crystal  symmetry  functional  result
CsFeCl3·2H2O  #54  hybrid DFT (HSE06)  magnitude of the largest Fe magnetic moment within atomic spheres 3.49 Bohr magnetons
Sr3In11  #71  DFT (r2SCAN)  ε_2 at 3 eV excluding the intraband (Drude) term 13; ε_2 at 5 eV excluding the intraband (Drude) term 3.2
Cu6InSn  #25  DFT (r2SCAN)  44 component of the elastic stiffness tensor in Voigt notation 33.2 GPa; 55 component of the elastic stiffness tensor in Voigt notation 52.9 GPa; 66 component of the elastic stiffness tensor in Voigt notation 54.2 GPa
Y2ScAu2  #127  DFT (r2SCAN)  DOS at E_F 1.04 per eV per atom
Na2Al(OH)4Cl  #129  DFT (r2SCAN)  unsigned quadrupole coupling constant (QCC) of Al 1.11 MHz; highest zero-field quadrupole resonance frequency of the Al nuclei 0.334 MHz; oxygen electric field gradient (V_zz) 12.2 ×10²¹ V/m²; (V_xx − V_yy)/V_zz at the O site 0.31; unsigned quadrupole coupling constant (QCC) of O 7.53 MHz; highest zero-field quadrupole resonance frequency of the O nuclei 2.22 MHz
CsLiMnTe2  I-4m2  r²SCAN+rVV10  net magnetic moment μ 0.00 Bohr magnetons per atom
SrAu3Sb  #63  r²SCAN+rVV10  unsigned quadrupole coupling constant (QCC) of Sb 53.6 MHz; highest zero-field quadrupole resonance frequency of the Sb nuclei 15.7 MHz
Magnéli phase V5O9  P-1  r²SCAN+U  V-3d N(E_F) per eV per V atom 0.28; O-2p N(E_F) per eV per O atom 0.026
ScNi2Cu  #123  DFT (r2SCAN)  scandium electric field gradient (V_zz) 0.03 ×10²¹ V/m²; nickel electric field gradient (V_zz) -3.83 ×10²¹ V/m²; (V_xx − V_yy)/V_zz at the Ni site 0.06; unsigned quadrupole coupling constant (QCC) of Ni 15.0 MHz; highest zero-field quadrupole resonance frequency of the Ni nuclei 7.50 MHz; copper electric field gradient (V_zz) -2.28 ×10²¹ V/m²
Sc2ZrTiP4  P2/m  DFT (r2SCAN)  unsigned quadrupole coupling constant (QCC) of Ti 4.92 MHz; highest zero-field quadrupole resonance frequency of the Ti nuclei 1.04 MHz
Ti5NbRu6  #71  DFT (r2SCAN)  ε_2 at 0.5 eV excluding the intraband (Drude) term 24; ε_2 at 0.75 eV excluding the intraband (Drude) term 31; ε_2 at 1 eV excluding the intraband (Drude) term 22; ε_2 at 1.25 eV excluding the intraband (Drude) term 18; ε_2 at 1.5 eV excluding the intraband (Drude) term 21; ε_2 at 2 eV excluding the intraband (Drude) term 35
LaAgSb  #194  r²SCAN+rVV10  silver electric field gradient (V_zz) -4.68 ×10²¹ V/m²; (V_xx − V_yy)/V_zz at the Ag site 0.00; antimony electric field gradient (V_zz) -8.51 ×10²¹ V/m²; (V_xx − V_yy)/V_zz at the Sb site 0.00; unsigned quadrupole coupling constant (QCC) of Sb 112 MHz; highest zero-field quadrupole resonance frequency of the Sb nuclei 33.5 MHz